Calculated properties

Be2Sn2As3P (space group C2), temperature: 300 by HSE => HSE06 BTE lattice thermal conductivity κ_L in the best-conducting direction at 300 K 26.84 W/(m·K), directionally averaged lattice thermal conductivity κ_L of the isotopically pure crystal at 300 K from the HSE06 phonon BTE 27.93 W/(m·K), four-phonon scattering fraction for heat-carrying phonons at 300 K (BTE, HSE06) 5.7 %, phonon MFP at 50% of cumulative κ_L at 300 K from the HSE06 Boltzmann transport equation 396.2 nm, lattice thermal conductivity along the a axis at 300 K from the Boltzmann transport equation with HSE06 25.32 W/(m·K), lattice thermal conductivity along the b axis at 300 K from the Boltzmann transport equation with HSE06 26.80 W/(m·K)
Sr2P2Se6 (space group P21/c, No. 14), temperature: 300 by HSE => HSE06 BTE lattice thermal conductivity κ_L in the best-conducting direction at 300 K 1.07 W/(m·K), directionally averaged lattice thermal conductivity κ_L of the isotopically pure crystal at 300 K from the HSE06 phonon BTE 0.95 W/(m·K), four-phonon scattering fraction for heat-carrying phonons at 300 K (BTE, HSE06) 8.4 %, phonon MFP at 50% of cumulative κ_L at 300 K from the HSE06 Boltzmann transport equation 21.9 nm, lattice thermal conductivity along the a axis at 300 K from the Boltzmann transport equation with HSE06 0.92 W/(m·K), lattice thermal conductivity along the b axis at 300 K from the Boltzmann transport equation with HSE06 0.90 W/(m·K)
SrLa2O4 (space group Fd-3m, No. 227) by HSE => HSE06 BTE lattice thermal conductivity κ_L in the best-conducting direction at 300 K 7.83 W/(m·K)
GaSiO3 (space group P-31m, No. 162), temperature: 300 by HSE => HSE06 BTE lattice thermal conductivity κ_L in the best-conducting direction at 300 K 50.86 W/(m·K), directionally averaged lattice thermal conductivity κ_L of the isotopically pure crystal at 300 K from the HSE06 phonon BTE 44.77 W/(m·K), four-phonon scattering fraction for heat-carrying phonons at 300 K (BTE, HSE06) 2.3 %, phonon MFP at 50% of cumulative κ_L at 300 K from the HSE06 Boltzmann transport equation 311.1 nm, lattice thermal conductivity along the a axis at 300 K from the Boltzmann transport equation with HSE06 50.86 W/(m·K), lattice thermal conductivity along the b axis at 300 K from the Boltzmann transport equation with HSE06 50.86 W/(m·K)
AlSiTe3 (space group P-31m), temperature: 300 by HSE06+D3 => HSE06 BTE lattice thermal conductivity κ_L in the best-conducting direction at 300 K 7.34 W/(m·K), directionally averaged lattice thermal conductivity κ_L of the isotopically pure crystal at 300 K from the HSE06 phonon BTE 5.72 W/(m·K), four-phonon scattering fraction for heat-carrying phonons at 300 K (BTE, HSE06) 8.3 %, phonon MFP at 50% of cumulative κ_L at 300 K from the HSE06 Boltzmann transport equation 43.6 nm, lattice thermal conductivity along the a axis at 300 K from the Boltzmann transport equation with HSE06 7.34 W/(m·K), lattice thermal conductivity along the b axis at 300 K from the Boltzmann transport equation with HSE06 7.34 W/(m·K)
Y3Cu3Sb4 (space group I-43d) by HSE => HSE06 BTE lattice thermal conductivity κ_L in the best-conducting direction at 300 K 2.54 W/(m·K)
CuZn2GaTe4 (space group I-42m, No. 121) by HSE => HSE06 BTE lattice thermal conductivity κ_L in the best-conducting direction at 300 K 10.97 W/(m·K)
chalcopyrite magnesium germanium arsenide by HSE => HSE06 BTE lattice thermal conductivity κ_L in the best-conducting direction at 300 K 17.21 W/(m·K)
K2HgSnTe4 (space group I-42m) by HSE => HSE06 BTE lattice thermal conductivity κ_L in the best-conducting direction at 300 K 1.07 W/(m·K)
ZnHfN2 (space group P3m1, No. 156), temperature: 300, grain: 2 by HSE => HSE06 BTE lattice thermal conductivity κ_L in the best-conducting direction at 300 K 10.59 W/(m·K), directionally averaged lattice thermal conductivity κ_L of the isotopically pure crystal at 300 K from the HSE06 phonon BTE 10.24 W/(m·K), four-phonon scattering fraction for heat-carrying phonons at 300 K (BTE, HSE06) 8.2 %, phonon MFP at 50% of cumulative κ_L at 300 K from the HSE06 Boltzmann transport equation 40.4 nm, lattice thermal conductivity along the a axis at 300 K from the Boltzmann transport equation with HSE06 10.59 W/(m·K), lattice thermal conductivity along the b axis at 300 K from the Boltzmann transport equation with HSE06 10.59 W/(m·K)
Cd3ZnSe4 (space group P-43m, No. 215) by HSE => HSE06 BTE lattice thermal conductivity κ_L in the best-conducting direction at 300 K 6.92 W/(m·K)
B3 aluminum arsenide by HSE => HSE06 BTE lattice thermal conductivity κ_L in the best-conducting direction at 300 K 98.08 W/(m·K)
MgSb4O9 (space group P2/c, No. 13) by HSE => HSE06 BTE lattice thermal conductivity κ_L in the best-conducting direction at 300 K 6.75 W/(m·K)
rutile germania (space group P42/mnm, No. 136) by HSE => HSE06 BTE lattice thermal conductivity κ_L in the best-conducting direction at 300 K 62.81 W/(m·K), HSE06 isotope effect P = κ_pure/κ_nat − 1 on the lattice thermal conductivity at 300 K 5.31 %
TaSb3O8 (space group Pc) by HSE => HSE06 BTE lattice thermal conductivity κ_L in the best-conducting direction at 300 K 4.11 W/(m·K)
calcium zinc oxysulfide (space group P63mc, No. 186) by HSE => HSE06 BTE lattice thermal conductivity κ_L in the best-conducting direction at 300 K 7.14 W/(m·K)